With DFT (LDA), we obtain for RbAgC2 (P4/mmm, no. 123) a formation energy from the elements of 0.49 eV per atom.

Calculations on CsCuF3 (P4/mbm, no. 127) with hybrid DFT (HSE06) yield a theoretical Eg of 3.73 eV.

Calculations on HgAsP (R3m, no. 160) with DFT-PBEsol yield an elastic stiffness constant C44 of 3.47 GPa and a Poisson's ratio (Voigt–Reuss–Hill average) of 0.291.

Calculations on Au4In3Sb3 (P3m1, no. 156) (+1% biaxial strain in the (0001) plane) with SevenNet-l3i5 (machine-learned potential) yield a strain energy Es of 0.757 meV per atom and an average in-plane normal stress (+ tensile, − compressive) of 0.500 GPa.